formula & space group & method & DD-r2SCANH minimum direct gap minus fundamental gap [eV] \\
\hline
Sr7Zr(BO3)6 & R-3 & DD-r2SCANH with spin-orbit coupling & 0.03 \\
TiTl$_4$O$_4$ & I$\bar{4}$, tetragonal & DD-r2SCANH with spin-orbit coupling & 0.22 \\
CdP$_2$H & C2/c, monoclinic & DD-r2SCANH with spin-orbit coupling & 0.11 \\
TaLa$_2$SrS$_6$Cl & P2$_1$, monoclinic & DD-r2SCANH with spin-orbit coupling & 0.02 \\
Zn$_{11}$Hg$_9$Se$_{16}$S$_4$ & I$\bar{4}$, tetragonal & DD-r2SCANH with spin-orbit coupling & 0.00 \\
Cs$_2$WO$_3$F$_4$ & Cmc2$_1$, orthorhombic & DD-r2SCANH with spin-orbit coupling & 0.00 \\
gallium sesquioxide & P$\bar{3}$m1, trigonal & DD-r2SCANH with spin-orbit coupling & 0.39 \\
GaC$_2$H$_6$TeBr & P1, triclinic & DD-r2SCANH with spin-orbit coupling & 0.24 \\